{"compound": "gas-phase ion-pair dissociation e⁻ + C2N2 → NCC⁻ + N⁺ + e⁻", "system": "parent molecule: cyanogen", "method": "CCSD(T)//ωB97X-D3(BJ)", "remark": "not checked against measurements", "thermochemical threshold energy at 0 K [eV]": 20.32}
{"compound": "gas-phase electron-impact dissociative ionization e + RuO(OH)2 → RuO(OH)⁺ + OH + 2e", "method": "B2GP-PLYP-D3(BJ)//ωB97X-D3(BJ)", "remark": "not checked against measurements; a ground state's spin is unsure", "thermochemical threshold energy at 0 K [eV]": 11.57}
{"compound": "gas-phase dissociative ionization e⁻ + SnMeF → SnF⁺ + CH3 + 2 e⁻", "method": "CCSD(T)//ωB97X-D3(BJ)", "remark": "not checked against measurements", "thermochemical threshold energy at 0 K [eV]": 9.66}
{"compound": "electron-impact ion-pair formation of Sc⁺ and I⁻ from gas-phase ScI", "method": "r2SCAN-D4//ωB97X-D3(BJ)", "remark": "not checked against measurements; a ground state's spin is unsure; an electronic state is unsure", "thermochemical threshold energy at 0 K [eV]": 6.68}
{"compound": "gas-phase DEA reaction AlH(NH2)2 + e⁻ → Al(NH2)2⁻ + H", "method": "PBE0-D3(BJ)//ωB97X-D3(BJ)", "remark": "not checked against measurements", "thermochemical threshold energy at 0 K [eV]": 2.57}
{"compound": "the gas-phase dissociative electron attachment e⁻ + SiMeCl2 → SiCl2 + CH3⁻", "method": "B2GP-PLYP-D3(BJ)//ωB97X-D3(BJ)", "remark": "not checked against measurements", "thermochemical threshold energy at 0 K [eV]": 2.08}
{"compound": "dissociative electron attachment to gas-phase CH2FCHF2 yielding H⁻ and CH2FCF2", "system": "parent molecule: 1,1,2-trifluoroethane", "method": "PBE0-D3(BJ)//ωB97X-D3(BJ)", "remark": "not checked against measurements", "thermochemical threshold energy at 0 K [eV]": 3.50}
{"compound": "gas-phase dissociative electron attachment e⁻ + AlH(NMe3) → Al(NMe3) + H⁻", "method": "CCSD(T)//ωB97X-D3(BJ)", "remark": "not checked against measurements", "thermochemical threshold energy at 0 K [eV]": 2.43}